Simulation summary

| formula | system | method | remark | Hf 4f core-level binding energy shift from the defect-free crystal [eV] | initial-state contribution to the Hf 4f core-level shift relative to the perfect crystal [eV] | core-hole screening component of the hafnium 4f XPS chemical shift vs. the defect-free crystal [eV] |
|---|---|---|---|---|---|---|
| m-HfO2 | Si-N pair (Si_Hf–N_O), charge -1, on the O site with 4 Hf at 2.14 to 2.25 Å, atom: Hf with 6 O at 2.07 to 2.27 Å and 1 N at 2.30 Å, 2.3 Å from the defect | r2SCAN ΔSCF | such values missed their lab check, which had only other elements; the frozen core may make Hf's shifts 10 to 20% too large | -0.41 | -0.35 | -0.06 |